Simulation summary

Calculations on the (001) surface of C12H8Cl2FeN4 [P21/c] (ending in half a plane of H over half a plane of H, C, CH, C, Cl, N, H, N, C, C, FeC2, C, C, N, H, N, Cl, C, CH, C, 2 H, 2 H and C, from the bulk band edges) with r²SCAN+rVV10 yield an EA of 3.12 eV.